{"compound": "Al(111) surface, no adsorbates or surface termination groups", "system": "reaction TiCl4 → TiCl3* + Cl* (dissociative adsorption), surface supercell of 1.10 nm²", "method": "r²SCAN+rVV10", "remark": "not checked against measurements", "reaction energy from separated reactants to product [eV]": -0.96}
{"compound": "monoclinic HfO2", "space_group": "P2_1/c, monoclinic", "system": "Cu-Sn pair (Cu(i)–Sn(Hf)), q = +3", "method": "DFT-r2SCAN", "atoms-in-molecules (AIM) charge of one oxygen atom 3.6 Å from the defect's center [e]": -1.17, "atoms-in-molecules (AIM) charge of one oxygen atom 3.7 Å from the defect's center [e]": -1.33, "atoms-in-molecules (AIM) charge of one hafnium atom 3.8 Å from the defect's center [e]": 2.61, "atoms-in-molecules (AIM) charge of one oxygen atom 4.1 Å from the defect's center [e]": -1.34}
{"compound": "bare (11-20) face of 4H-SiC", "system": "Cl atom (in Cl3Si; bonded to Si, and to Si of the surface) of reacted SiCl4 (split into Cl3Si (on C and Si) and Cl (on Si)), coverage 0.93 × 10¹⁴ cm⁻²", "method": "PBEsol ΔSCF on r²SCAN+rVV10 geometries", "remark": "its lab check passed, but had no case like this; other products may be lower", "Cl 2p3/2 core-level binding energy (CLBE, from the surface's pre-adsorption vacuum level, aligned to one measured peak) [eV]": 206.02}
{"compound": "dissociation of adsorbed CH3CCH into adsorbed CH3CC and H on Al(CH3)-precovered Al/Ni-terminated NiAl(110) (5.3 Al(CH3)/nm²)", "system": "A = 0.94 nm²", "method": "rev-vdW-DF2", "remark": "not checked against measurements", "reaction energy for separately adsorbed reactants and products [eV]": 0.44}
{"compound": "intermediate of the gas-phase ligand exchange Co(Me-amd)2 + Zn(C2H5)2 → Co(Me-amd)(C2H5) + Zn(Me-amd)(C2H5)", "system": "quartet, with both the old and the new bonds; Me-amd: N,N'-dimethylacetamidinate", "method": "ωB97X-D3(BJ)", "net spin population on the first reactant fragment": 2.85}
{"compound": "ordered Hf0.5Zr0.5O2", "space_group": "Pc, monoclinic", "system": "Au dopant on a Hf site (Au(Hf)), polar orthorhombic phase, Hf and Zr in alternate (001) planes, charge 0, spin 1/2, about C1 symmetry, nucleus: O with 1 Au at 2.04 Å, 2 Zr at 2.20 to 2.31 Å and 1 Hf at 2.29 Å, 2.85 Å from the atom with the most spin", "method": "DFT-HSE06", "smallest-magnitude principal value of the ¹⁷O hyperfine tensor [MHz]": -2.75, "¹⁷O principal hyperfine coupling constant (middle by magnitude) [MHz]": -2.91, "¹⁷O principal hyperfine coupling constant (largest in magnitude) [MHz]": -17.0, "core correction A_1c to the ¹⁷O Fermi-contact hyperfine coupling [MHz]": 3.58}
{"compound": "amorphous In-Zn-O with In:Zn = 1:2", "system": "H atom (neighbours Zn at 1.67 Å (which has 3 O), Zn at 1.70 Å (4 O); nearest O at 2.46 and 2.54 Å) at an O vacancy holding one H (charge -1; as H on metal; the missing O was bonded to 4 Zn; nearest metals Zn at 1.6 Å, Zn at 1.6 Å, Zn at 1.8 Å, Zn at 2.1 Å and Zn at 3.3 Å)", "method": "HSE06 on r²SCAN geometries", "remark": "such values missed their lab check, which had only other elements; a learned potential made the glass; it may ionize in a larger cell; metals trap two of the electrons, and in HSE06 such forms are almost never as stable as charge +1; the sign means little, as η is near 1", "C_Q (e²qQ/h) of ²H [MHz]": -0.043, "quadrupolar asymmetry": 0.90}
{"compound": "Nb2N", "space_group": "P-31m, trigonal", "system": "interstitial Mg diffusion", "method": "optB86b-vdW on r²SCAN geometries", "remark": "not checked against measurements", "activation energy for migration within the (001) plane [eV]": 1.19, "E_m (3D) [eV]": 1.45, "highest saddle-point energy along the Mg diffusion path relative to bulk Mg [eV]": 7.76}
{"compound": "wurtzite AlN", "space_group": "P63mc", "system": "C on N's site next to Zn on Al's site, charge -1, spin 1/2, about C3v symmetry, nucleus: Al with 4 N at 1.89 to 1.93 Å, 2.86 Å from the atom with the most spin", "method": "DFT-HSE06", "²⁷Al quadrupolar coupling constant [MHz]": 4.05, "η_EFG": 0.00, "spin density integrated over the atom's Voronoi cell [electrons]": 0.005, "N_p↑ − N_p↓ in the atom's PAW sphere [electrons]": -0.002, "d-orbital spin population in the atom's PAW sphere [electrons]": 0.001}
{"compound": "adsorbate-free Rh (111) facet", "system": "surface Rh atom (bonded to H and 9 Rh; level with the adsorbate-free surface's top heavy atom; one of 2 alike) beside the adsorbed product of the step NH2* → NH* + H* (earlier: NH2 is adsorbed alone), coverage 1.01 × 10¹⁴ cm⁻²", "method": "RPBE ΔSCF on r²SCAN+rVV10 geometries", "remark": "the product may have lower forms", "Rh 3d5/2 BE (vs. E_F, one-point calibration to experiment) [eV]": 306.83, "Rh 3d5/2 CLS relative to the substrate component [eV]": -0.39}
{"compound": "HfS2:Cl (space group P-3m1) with Cl substituting 5.56% of S, [Cl_S] = 1.7×10²¹ cm⁻³", "system": "bulk layered compound, periodic impurities in the neutral charge state, lattice vectors from r2SCAN+rVV10 before doping, SOC off", "method": "LAK on r²SCAN+rVV10 geometries", "remark": "the same calculation in HSE06 missed its lab check", "calculated E_g(doped) − E_g(undoped), taken between host-like band edges [eV]": 0.122}
{"compound": "Q³ α-cristobalite SiO2(101) surface (4.9 SiOH nm⁻²)", "system": "band of the rock of CH3 bonded to O (4 modes per cell) at the reacting site after the step O-Hf(OMe)3* → O-HfH(OMe)2* + H2C=O (earlier: Hf(OMe)4 monomer binds at O-H and loses OMe as MeOH), simulation cell of 1.6 nm²", "method": "r²SCAN+rVV10", "remark": "such values missed their lab check in r2SCAN+rVV10; the product may have lower forms", "harmonic band position averaged over modes with intensities as weights [1/cm]": 1178, "harmonic wavenumber with deuterium substituted for hydrogen [1/cm]": 910}
{"compound": "As at the Σ17 (530)[001] symmetric tilt grain boundary in bcc Mo", "system": "substituting for Mo 1.9 Å from the boundary plane, one solute atom per 0.87 nm²", "method": "DFT-r2SCAN", "remark": "this method missed its lab check", "E_seg relative to a substitutional site in bulk Mo (negative if bound) [eV]": -0.59}
{"compound": "crystalline MgO", "space_group": "Fm-3m", "system": "etch reaction MgO(s) + 2 HCl(g) + N2H4(g) → MgCl2(N2H4)(g) + H2O(g)", "method": "rev-vdW-DF2//r²SCAN+rVV10", "remark": "only r2SCAN+rVV10 has a lab check's verdict", "total reaction energy per atom removed [eV]": 0.03}
{"compound": "amorphous Ga-Zn-O with Ga:Zn = 1:5", "system": "O atom (bonded to 1 Ga and 2 Zn; 2.91 Å from the defect) at an O vacancy (charge +2; the missing O was bonded to 1 Ga and 2 Zn; nearest metals Ga at 1.8 Å, Zn at 2.1 Å, Zn at 2.5 Å, Zn at 3.2 Å and Zn at 3.6 Å)", "method": "HSE06 on r²SCAN geometries", "remark": "such values missed their lab check; a learned potential made the glass", "C_Q(¹⁷O) [MHz]": 4.65}
{"compound": "gaseous RhOI2", "system": "name: diiodooxorhodium", "method": "G0W0@ωB97X-D3(BJ)//ωB97X-D3(BJ)", "remark": "not checked against measurements", "BE of occupied level 13 (levels counted from the highest, degeneracies grouped) [eV]": 12.7, "BE of occupied level 14 (levels counted from the highest, degeneracies grouped) [eV]": 13.9, "BE of occupied level 15 (levels counted from the highest, degeneracies grouped) [eV]": 14.9, "BE of occupied level 16 (levels counted from the highest, degeneracies grouped) [eV]": 15.3, "BE of occupied level 17 (levels counted from the highest, degeneracies grouped) [eV]": 15.6, "BE of occupied level 18 (levels counted from the highest, degeneracies grouped) [eV]": 15.9}
{"compound": "H-terminated Si(100)-(2×1) (one H per dimer atom)", "system": "band of the bend of CH bonded to two C and Hf (mixed with the C-C stretch of CH bonded to two C and Hf; the 4th highest in wavenumber of 6 such; 2 modes per cell) at the reacting site after the step Si-H* + Hf(MeCp)2Me(OMe) → Si-Hf(MeCp)2(OMe)* + CH4, simulation cell of 1.2 nm²", "method": "rev-vdW-DF2", "remark": "not checked against measurements; the product may have lower forms", "per-cell infrared absorption intensity for light polarized normal to the surface [km/mol]": 1.2}
{"compound": "non-crystalline In–Ga–Zn oxide with [In]:[Ga]:[Zn] = 1:4:1", "system": "O atom (neighbours Ga at 1.82 Å (which has 5 O), Zn at 1.92 Å (4 O), Zn at 2.03 Å (5 O)), no defects, quench #5, broadening = 1 eV, energy calibrated to expt. ZnO peak", "method": "LAK with a full core hole on r²SCAN geometries", "remark": "such values missed their lab check; a learned potential made the glass", "O K-edge onset energy (σ = 0.25 Mb) [eV]": 532.17, "O K-edge absorption centroid position in the 528–548 eV window [eV]": 538.49, "O K-edge XAS peak position (1st of 2 peaks) [eV]": 535.9, "absorption peak position E_peak at the O K edge (peak 2 of 2) [eV]": 539.4}
{"compound": "Zn on Si's site near the interface of pseudomorphic Si0.75Ge0.25 on Si(001)", "system": "2.0 Å into the Si from interface 1, Si coordination 4", "method": "DFT-HSE06", "remark": "one site in one model", "M_tot (spin) for charge state -2 [Bohr magnetons]": 0.00, "d(Zn–Si), shortest bond of the Zn atom, q = -2 [angstrom]": 2.351, "IAO-based partial atomic charge on Zn at total charge -2 [e]": 1.26}
{"compound": "the reaction NH3* → NH2* + H* on Ru(0001) precovered with 1.3 hfac per nm²", "system": "1.59 nm² cell, hfac: hexafluoroacetylacetonate", "method": "r²SCAN+rVV10//rev-vdW-DF2", "remark": "not checked against measurements", "reaction energy for separately adsorbed reactants and products [eV]": 0.19}
{"compound": "zincblende GaAs", "system": "Ir dopant on a Ga site (Ir(Ga)), M_tot = 1 μ_B at q = +1, M_tot = 2 μ_B at q = 0", "method": "DFT-HSE06", "remark": "the spin is unsure", "E(1+/0) - E_VBM [eV]": 0.52, "E_CBM - E(1+/0) [eV]": 0.83}
{"compound": "zincblende ZnS", "space_group": "F-43m, cubic", "system": "Ag in an interstitial position (Ag(i))", "method": "DFT-r2SCAN", "net atomic charge of Ag from Bader analysis, defect charge state +1 [e]": 0.33, "net atomic charge of Ag from Bader analysis, defect charge state -1 [e]": 0.33}
{"compound": "hexagonal La2O3", "space_group": "P-3m1, trigonal", "system": "Fe dopant on a La site (Fe(La)), M_tot = 5 μ_B at q = +4, M_tot = 4 μ_B at q = +3", "method": "DFT-HSE06", "remark": "the same atoms are lower as another defect; may be a broken-symmetry spin state", "configuration coordinate displacement ΔQ for the +4/+3 transition [amu^½ Å]": 3.08, "maximum atomic displacement between charge states +4 and +3 [angstrom]": 0.44}
{"compound": "SiCl4 adsorbed on Si-terminated MnP-type RhSi(011) (axes b < a < c) precovered with 3.8 CH2CHCH2 per nm²", "system": "A = 1.58 nm²", "method": "rev-vdW-DF2", "remark": "the layer rearranges into a lower form than its reference", "adsorbate net charge from Bader charge analysis [e]": -0.01, "Δφ on adsorption [eV]": -0.02, "wavenumber of the stiffest harmonic adsorbate mode [1/cm]": 592}